Computed values

* a free-standing (111) film of 5 cation layers cut from monoclinic (P21/c) HfO2, with 4 × (O replaced by 2 F) on each face per 49 Å² cell: r²SCAN+rVV10 (remark: not checked against measurements) mean bond length in cation layer 1 (counted from the surface, mean of both faces) 2.084 Å, mean bond length in cation layer 2 (counted from the surface, mean of both faces) 2.126 Å, mean bond length in cation layer 3 (counted from the surface, mean of both faces) 2.124 Å
* m-ZrO2 (110) slab in vacuum (P21/c, 4 cation layers), without adsorbed species: r²SCAN+rVV10 (remark: not checked against measurements) mean bond length in cation layer 1 (counted from the surface, mean of both faces) 2.079 Å, mean bond length in cation layer 2 (counted from the surface, mean of both faces) 2.126 Å
* slab model of the orthorhombic Pca21 Hf0.5Zr0.5O2 (001) surface (free-standing, 3 cation layers), [001] polar axis, Hf and Zr on alternating atomic planes, pristine surfaces: r²SCAN+rVV10 (remark: not checked against measurements; it may have no barrier to the lower form; only metastable) mean bond length in cation layer 1 (counted from the polarization's positive face) 2.027 Å, mean bond length in cation layer 2 (counted from the polarization's positive face) 2.106 Å, mean bond length in cation layer 3 (counted from the polarization's positive face) 2.072 Å